- Hf6Zr2N [Fm-3m], Pb-on-Hf substitution, sublattice concentration 1/24: r2SCAN meta-GGA (remark: doubtful) substitution energy 0.4 eV
- MgMoN2 [P63/mmc], La-on-Mo substitution, sublattice concentration 1/8: r²SCAN-L (remark: doubtful: it includes the strain energy of another functional's geometry) substitution energy 5.5 eV
- chalcopyrite CuAlS2 [I-42d], Li substituting for Cu, 1 in 10: r2SCAN meta-GGA substitution energy -2.0 eV
- Ti2GaC MAX phase, Sn-on-Ga substitution, sublattice concentration 1/8: MS1 (remark: doubtful: it includes the strain energy of another functional's geometry) substitution energy -0.2 eV
- CaIrB [C2/m], Ta substituting for Ca, 1 in 12: GAM (remark: doubtful: it includes the strain energy of another functional's geometry) substitution energy 2.4 eV
- Ge2Si [P1], P-on-Ge substitution (site 2 of 8), sublattice concentration 1/16: DFT (PBEsol) (remark: doubtful) substitution energy 0.2 eV
- V6PtIn [Pm-3], Au-on-Pt substitution, sublattice concentration 1/4: r2SCAN meta-GGA substitution energy 1.6 eV
- CoSn2 [I4/mcm], As substituting for Co, 1 in 8: r2SCAN meta-GGA substitution energy 1.8 eV